Simulation summary

At the ωB97M-V/SMD//B3LYP-D4 with no outer waters level, aqueous [Fe(C2O4)2(H2O)2]²⁻ (octahedral, quintet, ligand bound by 4 carboxyl O; ligand, in any protonation state: oxalate) shows a highest occupied orbital eigenvalue εH of -7.894 eV, an energy of the lowest unoccupied molecular orbital (which may be diffuse) of 0.768 eV, a ΔG_solv (implicit solvent) of -886.4 kJ mol⁻¹ and an electric dipole moment with respect to the center of mass of 19.27 D.

At the ωB97M-V/SMD//B3LYP-D4 with no outer waters level, the aqueous [Ga(C3H4N2)2(OH)(H2O)3]²⁺ ion (octahedral, singlet, ligand bound by 2 ring N, protonated at ring N ×2; ligand, in any protonation state: imidazole) shows a highest occupied orbital eigenvalue εH of -9.466 eV, an energy of the lowest unoccupied molecular orbital (which may be diffuse) of 0.455 eV, a ΔG_solv (implicit solvent) of -775.8 kJ mol⁻¹ and an electric dipole moment with respect to the center of mass of 4.52 D.

According to ωB97M-V/SMD//B3LYP-D4 with no outer waters, aqueous-phase C4H5O5⁻ (singlet, protonated at alcohol O and carboxyl O; ligand, in any protonation state: L-malate) has a highest occupied orbital eigenvalue εH of -9.689 eV, an energy of the lowest unoccupied molecular orbital (which may be diffuse) of 0.960 eV, a ΔG_solv (implicit solvent) of -285.2 kJ mol⁻¹ and an electric dipole moment with respect to the center of mass of 11.01 D.

According to ωB97M-V/SMD//B3LYP-D4 with no outer waters, the aqueous [Fe(C7H5O2)(H2O)5]²⁺ ion (octahedral, sextet, ligand bound by 1 carboxyl O; ligand, in any protonation state: benzoate) has a highest occupied orbital eigenvalue εH of -9.664 eV, an energy of the lowest unoccupied molecular orbital (which may be diffuse) of -2.158 eV, a ΔG_solv (implicit solvent) of -923.5 kJ mol⁻¹ and an electric dipole moment with respect to the center of mass of 24.90 D.